A freestanding sheet of arsenic(III) selenide was studied in PBE0@PBE, where its calculated bandgap equals 1.8 eV.

trigonal ZrWTi2N4 (zirconium tungsten titanium nitride) in P-3m1, trigonal was studied in SevenNet-l3i5 (machine-learned potential), where its V/N equals 11 Å³/atom.

NiAs-type chromium(II) telluride (+1.2% biaxial strain in the (11-20) plane) was studied in BLYP, where its magnetization M equals 1.7 Bohr magnetons per atom. In experiments on unstrained CrTe (NiAs type, P63/mmc), the saturation moment per atom is 1.15 μB.

monoclinic GeSi5 in C2/m, monoclinic (+2% uniaxial strain along [010]) was studied in GW (G₀W₀@PBE), where its calculated bandgap equals 0.8 eV.